Calculated properties

We ran r²SCAN ΔSCF on HSE06 geometries on an N atom (bonded to 3 Ga at 1.88 Å; 5.6 Å from the defect's centre; 0.8 Å into the Al0.25Ga0.75N from the interface at the N face (000-1) of Al0.25Ga0.75N) at an N vacancy (charge -1; 2.3 Å into the amorphous Si3N4 from the interface at the N face (000-1) of Al0.25Ga0.75N) in a stack of Si3N4 on the polar planes of Al0.25Ga0.75N (remark: atoms' shifts narrowly missed their lab check; one small model of the interface; includes a wider rearrangement of the stack; a bond of the stack has broken) and found that its change in the same atom's N 1s binding energy on introducing the defect is -0.17 eV.
When a Ga atom (bonded to 4 O; 3.50 Å from the defect) at an O vacancy holding one H (charge +1; as H on metal; the missing O was bonded to 2 In and 1 Ga; nearest metals Ga at 1.8 Å, In at 2.2 Å, In at 2.4 Å, Ga at 3.4 Å and Zn at 3.5 Å) in In-Ga-Zn oxide (amorphous, 3:1:2 metal atomic ratio) is calculated with HSE06 on r²SCAN geometries (remark: such values missed their lab check; a learned potential made the glass; the sign means little, as η is near 1), the quadrupole interaction constant C_Q of the ⁷¹Ga nucleus is -11.9 MHz.
We ran RPBE on rescaled rev-vdW-DF2 geometries on Ge in place of one Ir atom 0.7 Å below the stepped Ir(211) surface (remark: the same calculation in rev-vdW-DF2 missed its lab check on pure metals) and found that its formation energy of substitutional Ge on the Ir site (referenced to the elemental solids) is -0.91 eV and its E_segr from a like site at 4.6 Å depth to this site (negative if exothermic) is -1.50 eV.
We ran r2SCAN meta-GGA on a Zn atom (neighbours O at 1.91, 2.01, 2.02 and 2.12 Å; H at 1.79 Å; nearest metal In at 3.04 Å; 1.79 Å from the defect) at interstitial H (charge 0; as H on metal; nearest metals Zn at 1.8 Å, Zn at 1.8 Å, Zn at 3.4 Å, Zn at 3.4 Å and Ga at 3.5 Å) in a-InGaZnO4 (low density, 5.53 g/cc) (remark: a learned potential made the glass; the isotropic part lacks core polarization; this form is never the stable one in HSE06) and found that its a_iso(⁶⁷Zn) is -47.3 MHz, its smallest-magnitude principal value of the ⁶⁷Zn hyperfine tensor is -29.4 MHz, its intermediate-magnitude principal component of the zinc-67 hyperfine interaction is -49.9 MHz and its largest-magnitude principal value of the ⁶⁷Zn hyperfine tensor is -62.4 MHz.
When the gas-phase reaction CO2 → CO + O is calculated with ωB97M(2)//PBE0-D3(BJ) (remark: not checked against measurements), the molar reaction enthalpy at 298 K is 531.2 kJ/mol.
We ran ωB97X-D3(BJ) on gaseous ZrCpH3⁺ (doublet, rearranged, cation of: (cyclopentadienyl)trihydridozirconium) and found that its shortest Zr–C distance is 2.379 Å and its shortest Zr–H distance is 1.814 Å.
When an intermediate of the gas-phase ligand exchange InF3 + AlCl3 → InClF2 + AlCl2F (singlet, with both the old and the new bonds) is calculated with ωB97X-D3(BJ), the In–F separation for the bond that undergoes scission in the reaction is 2.14 Å, the indium-fluorine bond order from Mayer analysis for the bond that the reaction breaks is 0.30, the Al–Cl separation for the bond that undergoes scission in the reaction is 2.29 Å, the aluminum-chlorine bond order from Mayer analysis for the bond that the reaction breaks is 0.70, the indium–chlorine distance for the bond that the reaction forms is 2.43 Å and the Mayer bond order of the In–Cl bond formed in the reaction is 0.56.
We ran HSE06 hybrid DFT on the (N_O–F_O) defect complex in corundum (Al2O3) (in its lowest form at each charge) (remark: the supercell may bias an open shell's anisotropy; its two charges lie on unlike sites or axes; not checked against measurements) and found that its CTL (+1/0) referenced to the valence band edge, cell volume changed hydrostatically by -1.5% is 2.361 eV, its CTL (+1/0) referenced to the valence band edge, cell volume changed hydrostatically by +1.5% is 2.363 eV, its Fermi level above EV at which the stable charge state changes between +1 and 0, with -2% biaxial strain in the (001) plane is 2.305 eV, its Fermi level above EV at which the stable charge state changes between +1 and 0, with +2% biaxial strain in the (001) plane is 2.222 eV, its Fermi level above EV at which the stable charge state changes between +1 and 0, for the lowest-energy defect orientation at -1% strain under uniaxial stress along [100] is 2.349 eV and its Fermi level above EV at which the stable charge state changes between +1 and 0, for the lowest-energy defect orientation at +1% strain under uniaxial stress along [100] is 2.357 eV.
We ran transition-state theory on optB88-vdW//r²SCAN+rVV10 on bis(ethylcyclopentadienyl)ruthenium adsorbed on a full inhibitor layer of acetic acid (bound by AcOH → C2H3O2* + ½ H2; 7.4 per nm²) on clean W(110) (1.48 nm² cell, gas at 10 Pa) (remark: not checked against measurements; with estimated vibrations) and found that its base-10 logarithm of the equilibrium fractional coverage of the intact adsorbate at 250 °C, without reactions is -8.1.
When TiF4(ads) on Si0.5Ge0.5(100)-(2×1)-H, with two H per dimer, one on each atom (coverage 0.82 per nm², intact) is calculated with r²SCAN+rVV10 (remark: one random arrangement of the alloy), the shortest Ti(adsorbate)-H(surface) bond length is 2.56 Å and the largest Ti-F bond length change upon adsorption is 0.015 Å.
We ran rev-vdW-DF2 on CH3C(CH2)O_ads on molybdenum (110) and found that its shortest adsorbate-to-substrate C–Mo bond distance is 2.30 Å, its shortest adsorbate-to-substrate H–Mo bond distance is 2.12 Å, its shortest adsorbate-to-substrate O–Mo bond distance is 2.13 Å, its longest C-H bond length in the adsorbate is 1.14 Å, its d_max(C-C) within the adsorbate is 1.51 Å and its carbon–oxygen bond length in the adsorbate is 1.39 Å.
We ran B2GP-PLYP-D3(BJ)//ωB97X-D3(BJ) on the gas-phase dissociative ionization e⁻ + MoO(NMe2) → MoO + NMe2⁺ + 2 e⁻ (remark: not checked against measurements; a ground state's spin is unsure; the ion is taken intact, though it has a lower isomer) and found that its thermochemical reaction threshold ΔE(0 K) is 12.59 eV.